Simulation summary

According to r²SCAN+rVV10, a neutral In vacancy in In2CuMnS4 [I-42m] (32-atom cell, from the pure elements) has a ΔE_f of -1.3 eV.

At the PBEsol level, a neutral V_Au center (next to 2 Au and 6 Sn) in AuCuSn₂ [P3̄m1] (36-atom cell, from the pure elements) shows a ΔE_f of 0.6 eV.

At the HSE06 level, a neutral V_Al center (site 3 of 5) in Ti₃CoAl₈ [P2/m] (24-atom cell, from the pure elements) (remark: doubtful: it includes the strain energy of another functional's geometry) shows a ΔE_f of 2.2 eV.

According to r2SCAN, a neutral Y interstitial in Y5ZrSb6 [C2/m] (36-atom cell, from the pure elements) has a ΔE_f of 3.0 eV.

According to PBEsol, a neutral Vac_K center in K₂VBr₆ [Fm3̄m] (36-atom cell, from the pure elements) has a ΔE_f of 3.7 eV.

At the PBEsol level, a neutral Hᵢ center in Pb₇Se₄Te₃ [Immm] (28-atom cell, from the pure elements) shows a ΔE_f of 1.1 eV.

At the PBEsol level, a neutral C-on-Al antisite in Hf2TaAlC3 [R3m] (28-atom cell, from the pure elements) shows a ΔE_f of 3.3 eV.

At the mBEEF level, a neutral V_Mo center (next to 6 C) in CrMoCN [P3̄m1] (32-atom cell, from the pure elements) (remark: doubtful: it includes the strain energy of another functional's geometry) shows a ΔE_f of 3.8 eV.